Calculated properties

crystal	system	theory	remark	min. Ni-Al bond distance [Å]	Ni-Al bond length (max) [Å]	Ni-Ni bond length (min) [Å]	maximum bond distance r_max(Ni–Ni) [Å]	Ni–Si(ads) bond length [Å]
clean (110)-oriented NiAl surface	surface Ni atom (bonded to 6 Al and 4 Ni, and to Si of the adsorbate; 0.1 Å below the adsorbate-free surface's top heavy atom) beside reacted SiH3Cl (split into SiH3 (on Ni) and Cl (on Al and Ni)), coverage 1.08 per nm²	r2SCAN+rVV10	other products may be lower	2.38	2.53	2.74	2.99	2.26